Calculated properties

OFR2 predicts that Ag4BiSb3O4S4 (I4mm) (remark: doubtful: it includes the strain energy of another functional's geometry) has a formation energy referenced to the P4/nmm phases of AgBiOS and AgSbOS of -6.778 meV atom⁻¹.